First-principles data

Experimentally, bulk AlSb (phase not stated) has a band gap of 1.6 eV (indirect, conduction minimum at X).
Task: estimate the DFT (PBEsol) result for the (11-20) surface of wurtzite AlSb (P63mc) (8.7 Å film).
Answer: calculated band-gap energy 1.20 eV

Q: What does HSE06+D3(BJ)-ATM give for InSc3O6 (R3)?
A: The calculated band-gap energy is 5.66 eV.

Q: What does DFT (PBE) give for Ir2B3 (C2/m)?
A: The calculated band-gap energy is 0.00 eV.

When bulk AlAs (phase not stated) is measured, the band gap is 2.24 eV (4 K).
Task: estimate the r2SCAN meta-GGA result for the (11-20) WZ aluminum arsenide surface (4.0-Å-thick slab).
Answer: calculated band-gap energy 2.34 eV